First-principles data

Calculations on the reaction H2O(g) → OH* + H* (dissociative adsorption; OH goes to the In atom and H to the P atom) at two top atoms that surface each other across a trough (bare In and bare P) on pristine (110) facet of InP (cell area 1.47 nm²) with transition-state theory on r2SCAN+rVV10 (remark: this method missed its lab check on barriers) yield a log10 of the pseudo-first-order rate constant (s⁻¹) for reaction of a free site with the gas at 1 Torr and 400 °C of 3.8, a log10 of the pseudo-first-order rate constant (s⁻¹) for reaction of a free site with the gas at 1 Torr and 550 °C of 3.6, a log10 of the pseudo-first-order rate constant (s⁻¹) for reaction of a free site with the gas at 1 Torr and 700 °C of 3.5, a base-10 logarithm of the forward reaction rate constant (s⁻¹) from the adsorbed complex at 400 °C of 7.3, a base-10 logarithm of the forward reaction rate constant (s⁻¹) from the adsorbed complex at 550 °C of 8.3 and a base-10 logarithm of the forward reaction rate constant (s⁻¹) from the adsorbed complex at 700 °C of 9.1. With r2SCAN+rVV10 on r2SCAN geometries, we obtain for an extra Ba atom in amorphous Si3N4 (charge +2, Fermi level at mid-gap, mean over cells' lowest sites) (remark: not checked against measurements; a learned potential made the glass; the guest binds to a flaw of the glass in some cells) a solution energy relative to bulk Ba of -1.11 eV and a solution energy (atomic Ba reference) of -3.31 eV. Calculations on Ga(acac)3 adsorbed on α-cristobalite SiO2(101) with 4.9 single silanols per nm² (intact molecule, surface coverage 0.61 nm^-2) with HSE06-D3//r2SCAN+rVV10 (remark: the same calculation in r2SCAN+rVV10 missed its lab check) yield an Ead (negative values indicate attraction to the surface) of -1.44 eV. With HSE06 (partly with r2SCAN force constants) + T-matrix, we obtain for the Cu_Ge defect in zinc-blende Ge₀.₅Si₀.₅ (ordered structure, -1 charge state) (remark: not checked against measurements; rough, as its electronic state depends on the k-points; the real, disordered material conducts heat much less well; the force constants are rough) a frequency of resonant phonon scattering of 1.6 THz. Calculations on gaseous ZnMe(NHMe) (name: methyl(methylamido)zinc) with ωB97X-D3(BJ) yield a ZPE of 2.423 eV. Calculations on the etch step (*N)2(*NH)Si(OH) + HCl(g) → (*N)(*NH)SiCl(OH) + *NH (HCl breaking the Si-N back bond (to *N)) on (0001) surface of β-Si₃N₄ terminated by OH (6.0 nm⁻²) and NH (6.0 nm⁻²) (cell area 1.50 nm²) with RPBE//r2SCAN+rVV10 (remark: r2SCAN+rVV10 missed its lab check on barriers; the surface is metastable, as it has a lower form) yield an E(TS) − E(adsorbed reactants) of 3.66 eV, a barrier height relative to the separated reactants of 3.65 eV and a backward barrier from a reaction intermediate of 2.98 eV. Calculations on EtSH adsorbed on Ir(111), with a quarter layer of O in fcc hollows (2×2) (intact molecule, surface coverage 0.98 nm^-2) with vdW-DF2 yield a shortest S(adsorbate)-Ir(surface) bond length of 2.45 angstrom. With HSE06 on r2SCAN geometries, we obtain for a Zn atom (bonded to 4 O; 2.39 Å from the defect) at an O vacancy (charge +2; the missing O was bonded to 1 In, 1 Ga and 1 Zn; nearest metals Ga at 1.7 Å, Zn at 2.4 Å, In at 2.9 Å, Zn at 3.1 Å and In at 3.6 Å) in InGaZnO₄ (amorphous, quench rate = 270 K/ps) (remark: such values missed their lab check; a learned potential made the glass; the structure isn't a minimum in HSE06) a QCC C_Q for Zn-67 of 23.7 MHz.